First-principles data

With ωB97M-V/SMD//B3LYP-D4, we obtain for the aqueous cleavage of the Si-Sb bond of SiH2(OH)-SbH2 (a cluster model of antimony-doped silicon) by HF with H3O⁺ (3 further explicit waters, etchant at 1 mol/L, its parts already together, associative path) (remark: this method missed its lab check) an electronic energy of the reactant complex relative to the isolated reactants of -36.7 kJ mol⁻¹, an electronic energy of TS1 (Si–F bond formation and H transfer) relative to the separated reactants of -5.4 kJ mol⁻¹, an electronic energy of the intermediate adduct with respect to the isolated reactants of -13.0 kJ mol⁻¹, a relative electronic energy of transition state 2 (Si-Sb scission and H transfer, separated reactants as zero) of 6.9 kJ mol⁻¹ and a product complex (PC) electronic energy relative to infinitely separated reactants of -124.8 kJ mol⁻¹.
Calculations on an O atom (bonded to 3 In and 1 Zn at 2.02 to 2.18 Å) in amorphous phase of In-Ga-Zn-O with 2:1:2 cation stoichiometry (undefected host, quenched structure no. 7) with r2SCAN (remark: such values missed their lab check; a learned potential made the glass) yield a ¹⁷O quadrupolar coupling constant C_Q of 1.76 MHz and an EFG asymmetry parameter η of 0.10.
With r2SCAN+rVV10, we obtain for polar orthorhombic (Pca21) Hf0.5Zr0.5O2 with Sr on 3.12% of the cation sites and compensating vacancies on 1.56% of the O sites (in-plane cell vectors of the polar phase's (111) plane scaled by +3% biaxial strain, own orientation of lowest energy, one special quasi-random Zr16Hf15SrO63 cell) (remark: not checked against measurements) a relative energy (polar Pca2_1 film = 0) of 0.0 meV per formula unit.
Calculations on the reaction Hf(HN(CH3)2)(N(CH3)2)CpN* → Hf(N(CH3)2)CpN* + HN(CH3)2* on Hf/N-terminated HfN(100) with RPBE//rev-vdW-DF2 (remark: this method puts whole depositions too far uphill) yield a reaction energy at infinite separation of the adsorbed species of -0.67 eV.